Computed values

Calculations on tetragonal NiRuGe₂ in No. 123 with MACE-MPA-0 (machine-learned potential) yield a bulk modulus of 175 GPa.

With SCAN, we obtain for trigonal Pd₃Si₂ in No. 164 a cell volume per atom of 14.7 Å^3/atom.

With r2SCAN, we obtain for orthorhombic CuZnPt₂Ba₄Sb₄ in No. 44 (-3% [001] uniaxial strain) a density of electronic states g(E) within roughly 0.4 eV on either side of the Fermi level of 0.229 states/eV per atom, an E_strain of 7.982 meV/atom and a uniaxial normal stress (compression negative) of -2.881 GPa.

Calculations on trigonal SnAgAuPd₂ in No. 156 with r2SCAN yield a calculated density of 11.18 g/cm^3, a mean distance to the closest neighbouring atom of 2.694 Å, a unit-cell edge length a of 4.433 Å, a lattice parameter c of 5.552 Å and an average Ag-site bond length (8 nearest neighbors) of 2.869 Å.

Calculations on trigonal AlB₂N₃ in No. 156 (5 GPa) with PBEsol (remark: without LO-TO splitting) yield an ω_max(Γ) of 1178 cm-1.

With vdW-DF-C09, we obtain for rhombohedral SnNiF₆ in No. 148 (-1% [0001] uniaxial strain) (remark: doubtful: it relaxed to a cell whose proportions differ from the given one's by over 8%) a softest optical mode frequency at q = 0 (negative if unstable) of 147.2 cm-1.

Calculations on orthorhombic ZnHg₃S₂Te₂ in No. 25 with PBEsol yield a heat of formation of -0.24 eV atom⁻¹.

With HSE12s, we obtain for monoclinic Sc₂SeTe in No. 12 a cell volume per atom of 22.5 Å^3/atom.

Calculations on hexagonal Cu₄PtCa in No. 187 with r2SCAN yield a cell volume per atom of 15.4 Å^3/atom.

With DD-r2SCANH, we obtain for tetragonal osmium(VIII) oxide in No. 121 (4 GPa) a computed smallest direct gap of 5.934 eV.

Measurements on unstrained TiSe2 (hexagonal, P-3m1) find a = 3.54, c = 6.007 Å and a density of 5.26 g/cm³. With r2SCAN+D3(BJ), we obtain for 1T-TiSe2 in P-3m1 (-1.2% uniaxial strain along [1-100]) a unit-cell edge length a of 3.505 Å, a lattice parameter c of 6.058 Å, a calculated density of 5.263 g/cm^3, a mean distance to the closest neighbouring atom of 2.535 Å, a shortest center-to-vertex distance in the Ti coordination polyhedron of 2.535 Å and a maximum distance from Ti to its first-shell neighbors of 2.545 Å.

Calculations on hexagonal CdTi₃ in No. 194 with r2SCAN yield a cell volume per atom of 17.8 Å^3/atom.